DFT results

An O atom (bonded to 1 In, 2 Ga and 1 Zn; 2.75 Å from the defect) at an O vacancy holding one H (charge -1; as H on metal; the missing O was bonded to 2 In, 1 Ga and 1 Zn; nearest metals In at 2.1 Å, Zn at 2.1 Å, Ga at 2.3 Å, In at 2.9 Å and Ga at 3.4 Å) in a-InGaZnO (In:Ga:Zn = 2:3:1) was studied in LAK on r2SCAN geometries (remark: such values missed their lab check; a learned potential made the glass; it may ionize in a larger cell; metals trap two of the electrons, and in HSE06 such forms are almost never as stable as charge +1), where its ¹⁷O C_Q equals 1.38 MHz.